Calculations on Sc$_2$BiSbO$_8$ (Cmmm) with mBJ yield a m$_h$* (harmonic average over directions) of 2.275 m₀.
Calculations on CuGePS (R3m) with PET-OMAD-S (machine-learned potential) yield a C$_{44}$ of 34.34 GPa, a VRH Poisson's ratio of 0.310, an aggregate compressional wave velocity V$_P$ of 5.455 km/s, a polycrystalline shear wave velocity of 2.861 km/s and a Debye temperature (elastic) of 360.5 K.
Calculations on L21 ScPd$_2$In with DFT-r2SCAN yield an electronic DOS in a window of about ±0.2 eV centered on the Fermi energy of 0.472 states/eV per atom, a Fermi velocity averaged over the Fermi surface of 6.848 10⁵ m/s, an orientationally averaged unscreened plasma frequency of 5.893 eV and a direction-averaged ρλ of 10.02 10⁻¹⁶ Ω m².
Calculations on Cu2ScAlS3Se (P1) with DFT-HSE06 yield a calculated bandgap of 2.72 eV.